DFT results

crystal & system & functional & remark & result \\
\hline
clean Si(100)-p(2×2) buckled-dimer surface after addition of 0.8 HCl per nm² & recoil ejection of Cl from the surface, Cl recoil perpendicular to and away from the surface, outermost site, 1 Cl–Si surface bond, cell area 1.18 nm², 0 K & r²SCAN & Bader's method divides the host's own bonds unreliably & mean Bader charge of the Si bonded to it (before the kick) 0.60 e \\
a-Al$_2$O$_3$ with 7.2 F/nm² & reaction AlI* + 2 F* → Al vacancy + AlF2I(g) at a top Al atom (originally bonded to 2 O and 2 F), 1.11 nm² slab cell & ωB97M-V//r2SCAN+rVV10 & not checked against measurements; one patch of a glass that a learned potential made; the surface is metastable, as it has a lower form & desorption energy of the etch product 3.16 eV \\
Ga vacancy with added H near the interface of amorphous SiO2 on amorphous InGaZnO4 (model 2) & 2.4 Å from interface 1 on the amorphous InGaZnO$_4$ side & r²SCAN & one site in one model; includes a wider rearrangement of the stack; the defect moves or rebonds away from this site; not checked against measurements & binding energy (positive if bound) relative to a free H atom (charge +1 before and after) 3.98 eV; binding energy (positive if bound) relative to a free H atom (Fermi level at mid-gap of amorphous InGaZnO4) 4.29 eV \\
gaseous SnHCl & name: chlorohydridotin & ωB97X-D3(BJ) & - & zero-point energy 0.170 eV \\
isolated neutral Y–Mo atom pair & lowest state identified, atoms colliding head-on, vs. initial relative kinetic energy & scalar-relativistic LDA & not checked against measurements & distance of closest approach (at 1000 eV) 0.655 Å; distance of closest approach (at 3000 eV) 0.4674 Å \\
In-Ga-Zn oxide (amorphous, 4:1:1 metal atomic ratio) & In atom (neighbours O at 2.08, 2.12, 2.18, 2.20, 2.23 and 2.37 Å; nearest metal Zn at 3.15 Å; 2.9 Å from the defect) at interstitial H (charge +1; as a hydroxyl; nearest metals In at 2.4 Å, In at 2.8 Å, In at 2.8 Å, In at 2.9 Å and Ga at 3.0 Å) & HSE06 on r2SCAN geometries & such values missed their lab check, which had only other elements; a learned potential made the glass & quadrupole coupling C_Q of ¹¹⁵In -234 MHz; field-gradient asymmetry η 0.78 \\
amorphous InGaZnO$_4$ generated with a cooling rate of 270 K/ps & O atom (bonded to 2 Ga and 1 Zn; 3.44 Å from the defect) at interstitial H (charge +1; as a hydroxyl; nearest metals Ga at 2.3 Å, Ga at 2.5 Å, In at 3.2 Å, Ga at 3.4 Å and In at 3.5 Å) & r²SCAN & such values missed their lab check; a learned potential made the glass; includes a lasting rearrangement of the glass & quadrupole coupling C_Q of ¹⁷O -4.27 MHz; field-gradient asymmetry η 0.60 \\
SiHI$_3$/MoSi$_2$(10-11) (hexagonal phase, Si termination) & - & rev-vdW-DF2 & this method missed its lab check & adsorption energy (negative if bound) -0.70 eV; formation energy (against HI(g), SiH4(g) and H2(g)) -2.72 eV \\